First-principles data

We ran DD-PBE0 on HSE06 geometries on Ge on La's site in hexagonal La2O3 (P-3m1) (charge 0, spin 1/2, about C3v symmetry, nucleus: La with 7 O at 2.39 to 2.74 Å, 5.78 Å from the atom with the most spin, mean of 3 alike) (remark: this charge is never the stable one; the isotropic part lacks core polarization) and found that its isotropic HFCC for lanthanum-139 is 7.20 MHz and its anisotropic ¹³⁹La hyperfine coupling constant b (A∥ = a + 2b) is 0.45 MHz.